## ordered Hf0.5Zr0.5O2 [No. 7], substitutional sulfur on the oxygen site, polar orthorhombic phase, Hf and Zr in alternate (001) planes, charge +2, on the O site with 2 Hf at 2.04 to 2.13 Å and 1 Zr at 2.17 Å, atom: S with 1 O at 1.70 Å, 2 Hf at 2.40 to 2.45 Å and 2 Zr at 2.55 to 3.07 Å, part of the defect
PBEsol ΔSCF on r2SCAN geometries results
remark: such values missed their lab check, which had only other elements
ΔE_B(S 2p) relative to S_O (q = 0): 2.94 eV

## 2H-MoS2, substitutional oxygen on the sulfur site, 2H polytype, at the measured lattice, charge 0, atom: S with 3 Mo at 2.39 to 2.40 Å, 4.1 Å from the defect
PBEsol ΔSCF on r2SCAN geometries results
remark: such values missed their lab check, which had only other elements
S 2p core-level binding energy shift from the defect-free crystal: 0.06 eV

## diamond cubic Si, chlorine-sulfur pair (Cl_i–S_Si), charge +1, atom: S with 6 Si at 2.30 to 2.96 Å and 1 Cl at 2.63 Å, part of the defect
HSE06 ΔSCF on r2SCAN geometries results
remark: such values missed their lab check, which had only other elements; one k-point can split like atoms by about 0.3 eV; less sure, as charge may have moved towards the hole
ΔE_B(S 2p) relative to S_Si (q = 0): 0.12 eV

## alpha-quartz O2Si [No. 154], copper-sulfur pair (Cu_i–S_O), charge +1, atom: S with 2 Si at 2.12 to 2.13 Å and 1 Cu at 2.13 Å, part of the defect
HSE06 ΔSCF on r2SCAN geometries results
remark: such values missed their lab check, which had only other elements
ΔE_B(S 2p) relative to S_O (q = 0): 1.65 eV

## 2H-WS2 [P63/mmc], vacancy of S, 2H polytype, at the measured lattice, charge 0, atom: S with 3 W at 2.37 Å, 3.2 Å from the defect
PBEsol ΔSCF on r2SCAN geometries results
remark: such values missed their lab check, which had only other elements
S 2p core-level binding energy shift from the defect-free crystal: -0.09 eV

## baddeleyite-type HfO2, vacancy-sulfur pair (v_O–S_O), charge +2, on the O site with 3 Hf at 2.04 to 2.14 Å, atom: S with 4 Hf at 2.43 to 2.71 Å and 6 O at 2.64 to 3.13 Å, part of the defect
PBEsol ΔSCF on r2SCAN geometries results
remark: such values missed their lab check, which had only other elements
ΔE_B(S 2p) relative to S_O (q = 0): 0.94 eV

## zinc-blende SiGe [F-43m], S on Si's site, an ordered alloy, charge +2, atom: S with 4 Ge at 2.50 to 2.52 Å, part of the defect
r2SCAN ΔSCF results
remark: such values missed their lab check, which had only other elements; one k-point can split like atoms by about 0.3 eV; less sure, as charge may have moved towards the hole
ΔE_B(S 2p) relative to S_Si (q = 0): 1.28 eV
core-hole screening contribution to the S 2p binding-energy shift with respect to substitutional S_Si with charge 0: 0.01 eV